Simulation summary

With rVV10, we obtain for rhombohedral C₆H₁₈B₃Cl₆N₃Ge₃ (No. 161) (in the C₆H₁₈B₃Cl₆N₃Si₃ lattice) a Voigt–Reuss–Hill shear modulus of 7.20 GPa, a polycrystalline Young's modulus (Hill) of 18.82 GPa, an elastic stiffness constant C11 of 29.92 GPa, an elastic stiffness constant C12 of 12.58 GPa and an elastic stiffness constant C13 of 9.99 GPa.

Calculations on NaCuSe (P63/mmc) with DFT (PBEsol) yield a Voigt–Reuss–Hill shear modulus of 22.86 GPa, a polycrystalline Young's modulus (Hill) of 58.35 GPa, an elastic stiffness constant C11 of 129.3 GPa, an elastic stiffness constant C12 of 60.99 GPa, an elastic stiffness constant C13 of 16.46 GPa and an elastic stiffness constant C33 of 37.51 GPa.

Calculations on trigonal KIrSe₂ (No. 164) (in the KIrS₂ lattice) with SevenNet-0 (machine-learned potential) yield a Voigt–Reuss–Hill shear modulus of 27.66 GPa, a polycrystalline Young's modulus (Hill) of 74.69 GPa, an elastic stiffness constant C11 of 131.2 GPa, an elastic stiffness constant C12 of 83.35 GPa, an elastic stiffness constant C13 of 59.35 GPa and an elastic stiffness constant C33 of 98.39 GPa.

Calculations on orthorhombic Nb₂CoSi₃ (No. 65) with PET-OMat-S (machine-learned potential) yield a Voigt–Reuss–Hill shear modulus of 57.97 GPa, a polycrystalline Young's modulus (Hill) of 154.8 GPa, a ν (Hill average) of 0.335, a longitudinal sound speed in the polycrystalline material of 6.081 km s⁻¹, a transverse acoustic velocity v_T in polycrystalline form of 3.027 km s⁻¹ and a θ_D^el of 415.7 K.